First-principles data

Compound, Space group, Functional, ΔE(VB1–VB2) [eV]
Rb2KLaBr6, P21/c, r2SCAN+rVV10, 0.00
orthorhombic CsReO4, -, r2SCAN meta-GGA, 0.00
K2TlInSe4, I-4, r2SCAN+rVV10, 0.73
Tm2Si2O7, P-1, r2SCAN meta-GGA, 0.08
Ac2ONI, I-4m2, r2SCAN+rVV10, 1.10
C5H4ClNO2, P21/c, r2SCAN+rVV10, 0.00
Tl3Nd2SmSe6, C2/m, r2SCAN+rVV10, 1.03
Tl2Mo7O22, C2/c, r2SCAN meta-GGA, 0.00
K4Al2Nb11O20F, I4/mmm, r2SCAN meta-GGA, 0.00
Ca8AuP5, I-4, r2SCAN meta-GGA, 0.00
KHgI3, Pna21, r2SCAN+rVV10, 0.05
RbKAg2Br4, I222, r2SCAN+rVV10, 1.05
ordered PbI1.5Br0.5, P63mc, r2SCAN+rVV10, 0.00
Rb3BrF2, Immm, r2SCAN+rVV10, 0.18
Bi3TiSbO9, P21, r2SCAN meta-GGA, 0.00
CsRbPtH2, R3m, r2SCAN+rVV10, 0.00
Na2UW2O10, P-1, r2SCAN meta-GGA, 0.16
C21H14N2O3, P21, r2SCAN+rVV10, 0.00
δ-Tm2S3, P21/m, r2SCAN meta-GGA, 0.12
Ba2(H2PO3)2(C2O4), C2/c, r2SCAN+rVV10, 0.00
RbZnIF2, Cmcm, r2SCAN+rVV10, 0.00
Ba2SnS3F2, Pnma, r2SCAN meta-GGA, 0.00
RbErCdBr6, P-31c, r2SCAN+rVV10, 0.00
PbBiO2F, P3m1, r2SCAN+rVV10, 1.46